First-principles data

## monoclinic K2CrPu3O12 (Cm, no. 8)
r2SCAN+U results
formation enthalpy: -2.4 eV atom⁻¹

## orthorhombic LiLa4CoO8 (Cmmm, no. 65)
r2SCAN+U results
formation enthalpy: -3.2 eV atom⁻¹

## monoclinic NaLaCoWO6 (P21, no. 4)
r2SCAN+U results
formation enthalpy: -2.5 eV atom⁻¹

## C10H24Br2GeP2 (C2/c)
r2SCAN+rVV10 results
formation enthalpy: -0.2 eV atom⁻¹

## SrCa3Mg8 (R3m)
DFT (r2SCAN) results
formation enthalpy: -0.1 eV atom⁻¹

## Ti5Fe4Au (P4/mmm)
DFT (r2SCAN) results
formation enthalpy: -0.3 eV atom⁻¹

## tetragonal BaAl2Si2 (I4/mmm, no. 139)
DFT (r2SCAN) results
formation enthalpy: -0.4 eV atom⁻¹

## tetragonal Sc3TiAl4 (P4/mmm, no. 123)
DFT (r2SCAN) results
formation enthalpy: -0.4 eV atom⁻¹

## tetragonal CaSc3Pt4 (P4/mmm, no. 123)
DFT (r2SCAN) results
formation enthalpy: -1.2 eV atom⁻¹

## cubic Rb3P6N11 (P4132, no. 213)
DFT (r2SCAN) results
formation enthalpy: -0.8 eV atom⁻¹

## orthorhombic SrMgAg (Pnma, no. 62)
DFT (r2SCAN) results
formation enthalpy: -0.2 eV atom⁻¹

## cubic NbRhCuGa (F-43m, no. 216)
DFT (r2SCAN) results
formation enthalpy: -0.4 eV atom⁻¹

## orthorhombic FeNiAu (Imm2, no. 44)
DFT (r2SCAN) results
formation enthalpy: 0.0 eV atom⁻¹

## orthorhombic ordered Rb0.5Li0.5DyO2 (Cmcm, no. 63)
DFT (r2SCAN) results
formation enthalpy: -3.1 eV atom⁻¹

## NaSr2SbBr8 (P2/m)
r2SCAN+rVV10 results
formation enthalpy: -1.7 eV atom⁻¹

## triclinic C12H40As2Mn3N8S8 (P-1, no. 2)
r2SCAN+rVV10 results
formation enthalpy: -0.3 eV atom⁻¹